| Formula | Space group | System | Functional | Remark | Substitutional energy [eV] |
|---|---|---|---|---|---|
| MgCu2SiS4 | Pmn21 | In substituting for Si, 1 in 4 | r2SCAN meta-GGA | - | 0.88 |
| Pt4Zr3 | #148 | Pt-site Pd (site 1 of 3), 1 in 16 | WC | doubtful: it includes the strain energy of another functional's geometry | 0.38 |
| AlHg2AgTe4 | #121 | Ag-site Pt, 1 in 4 | mBEEF | doubtful: it includes the strain energy of another functional's geometry | 0.98 |
| Ga4BaO7 | #31 | Ga-site Al (site 1 of 2), 1 in 16 | TM | doubtful: it includes the strain energy of another functional's geometry | -2.89 |
| MoW3S2Te6 | #25 | W-site Sc (site 3 of 3), 1 in 6 | MS1 | doubtful: it includes the strain energy of another functional's geometry | -0.92 |
| AlZn2Pd3Zr3 | #8 | Zn-site Cu, 1 in 12 | PET-OMat-S (machine-learned potential) | - | 0.46 |
| Ruddlesden-Popper ZrBa2O4 | #139 | Ba-site Sc, 1 in 10 | PET-OMat-S (machine-learned potential) | - | 0.34 |
| Al3Zr | #12 | Zr-site Sc, 1 in 8 | PET-MAD-S 1.6 (machine-learned potential) | - | 0.35 |
| Sn6AuNi | #12 | Sn-site Pb (site 3 of 4), 1 in 24 | HSE06 hybrid DFT | doubtful: it includes the strain energy of another functional's geometry | 0.18 |
| pyrite-type GeN2 | #205 | N-site P, 1 in 16 | mBEEF | doubtful: it includes the strain energy of another functional's geometry | 1.98 |
| SnY2Te4 | #2 | Sn-site Bi, 1 in 5 | GGA-PBEsol | doubtful | 0.51 |
| Zn2SeTe | P3m1 | S substituting for Te (site 3 of 4), 1 in 12 | HSE06 hybrid DFT | - | -0.68 |
| A15 PtMo3 | - | Pt-site Cu, 1 in 8 | r2SCAN meta-GGA | - | 0.86 |
| Ba2Pt6GeAs | R-3m | Pb substituting for As, 1 in 4 | GGA-PBEsol | - | 2.38 |
| Al3PtMg3Ge2 | #189 | Ge-site Sb, 1 in 6 | DFT-LDA | doubtful: it includes the strain energy of another functional's geometry | 0.26 |
| Al2Cu3Ti | #194 | Al-site Zn, 1 in 12 | HSE06 hybrid DFT | doubtful: it includes the strain energy of another functional's geometry | 0.59 |